sodium tantalum iodide (NaTaI6) [C2/m], -1% biaxial strain in the (010) plane | rev-vdW-DF2 | atomic volume 37.8 A^3/atom
zirconium cobalt nickel silicide (Zr2CoNiSi2) [C2/m], -1.5% uniaxial strain along [100] | r2SCAN meta-GGA | atomic volume 14.6 A^3/atom
Hg3Zn5S6Te2 [P3m1], +1% uniaxial strain along [0001] | MACE-MPA-0 (machine-learned potential) | atomic volume 25.1 A^3/atom
lithium thallium gallium selenide (Li2TlGaSe4) [I-42m] | PET-MAD-S 1.6 (machine-learned potential) | atomic volume 25.0 A^3/atom